First-principles data

r2SCAN predicts that the (010) facet of MoPAs [No. 36] (5.7-Å-thick slab) has a density of states within about 0.2 eV of the Fermi level of 0.629 states/eV per atom.
r2SCAN gives the (100) facet of ScPt₂Zn [No. 119] (7.6-Å-thick slab) a density of states within about 0.2 eV of the Fermi level of 0.517 states/eV per atom.
r2SCAN gives GdPdSb₂ [No. 129] a density of states within about 0.2 eV of the Fermi level of 0.602 states/eV per atom, a spin polarisation near the Fermi level of -5.21 % and a largest spin moment on one atom of 6.814 μB.
optB86b-vdW gives the (110) facet of NbNiSn [No. 216] (10.5-Å-thick slab) a density of states within about 0.2 eV of the Fermi level of 0.542 states/eV per atom.
SG4 predicts that the (10-10) facet of Ag₂V₃S₆Te [No. 189] (9.4-Å-thick slab) has a density of states within about 0.2 eV of the Fermi level of 0.441 states/eV per atom.
LDA gives the (100) facet of ordered Ge₂.₅Si₁.₅C [No. 44] (3.6-Å-thick slab) a density of states within about 0.2 eV of the Fermi level of 0.196 states/eV per atom.
BEEF-vdW predicts that the (10-10) facet of Ba₂Cu₆P₃ [No. 189] (13.3-Å-thick slab) has a density of states within about 0.2 eV of the Fermi level of 0.235 states/eV per atom.
r²SCAN+SOC predicts that MoSi2-type Au₂Al has a density of states within about 0.2 eV of the Fermi level of 0.229 states/eV per atom and a mean Fermi velocity of 11.77 10⁵ m/s.
r²SCAN+D3(BJ) predicts that CdI2-type HfTe₂ has a density of states within about 0.2 eV of the Fermi level of 0.158 states/eV per atom and a mean Fermi velocity of 3.666 10⁵ m/s.
r²SCAN+rVV10 gives Pd₆Ge₂As [No. 189] a density of states within about 0.2 eV of the Fermi level of 0.181 states/eV per atom.
HSEsol+SOC predicts that a (100) thin film of ordered Hf₀.₈Ti₀.₂C (roughly 7 Å in thickness, a {310} face of the cubic parent, outermost carbon substituted with boron) has a density of states within about 0.2 eV of the Fermi level of 0.193 states/eV per atom.
optPBE-vdW predicts that the (010) facet of PtAu₄Ag [No. 36] (22.1-Å-thick slab) has a density of states within about 0.2 eV of the Fermi level of 0.362 states/eV per atom.
HSEsol predicts that the (110) facet of Ta₂Pd₃ [No. 139] (4.0-Å-thick slab) has a density of states within about 0.2 eV of the Fermi level of 0.732 states/eV per atom.
r²SCAN+D3(BJ) predicts that the (100) surface of YGeS [P4/nmm] (11.2 Å film) has a density of states within about 0.2 eV of the Fermi level of 0.362 states/eV per atom.
r2SCAN predicts that Ti₂MoNi [No. 123] has a density of states within about 0.2 eV of the Fermi level of 0.891 states/eV per atom.
optPBE-vdW predicts that a (001) film of Ag4Cu (about 9 Å thick ({111} on the underlying cubic axes)) has a density of states within about 0.2 eV of the Fermi level of 0.315 states/eV per atom.